At the r2SCAN level, an O atom (bonded to 3 In and 1 Zn; 2.43 Å from the defect) at an O vacancy holding one H (charge -1; as H on metal; the missing O was bonded to 3 In and 1 Zn; nearest metals In at 1.7 Å, In at 2.3 Å, In at 2.5 Å, In at 2.5 Å and Zn at 3.5 Å) in a-In-Zn-O (cation ratio In:Zn = 1:1) (remark: not checked against measurements; a learned potential made the glass; it may ionize in a larger cell; metals trap two of the electrons, and in HSE06 such forms are almost never as stable as charge +1; without the cell's charged background, about 0.2 eV higher per unit of positive charge; with the core hole its sign may differ) shows an initial-state O 1s core-level binding energy shift relative to the O average in the defect-free film of 0.36 eV and a defect-induced initial-state shift in the O 1s binding energy of the same atom of -0.13 eV.